monoclinic Zn6Sb3AsO12 (space group Pc) / HSE06 (remark: doubtful: it includes the strain energy of another functional's geometry) / enthalpy of mixing ΔH_mix from the P21/c end members Zn3As2O6 and Zn3Sb2O6 -0.548 meV atom⁻¹